Calculated properties

Crystal; Space group; Theory; V/N [Å3/atom]
LiNiGa2; Fm-3m; DFT (r2SCAN); 12.4
CuGaTi2O6; C2/m; DFT (r2SCAN); 12.7
ErTi2Pt9; P4/mmm; DFT (r2SCAN); 15.6
InGeI3; R3c; r2SCAN+rVV10; 39.8
Cu5S2Cl3; Cm; DFT (r2SCAN); 18.8
CaTi2O2N2; R-3m; rev-vdW-DF2; 12.4
HfTa4MoAs6; P3m1; DFT (r2SCAN); 17.5
YTh3In2; Fmm2; DFT (r2SCAN); 30.5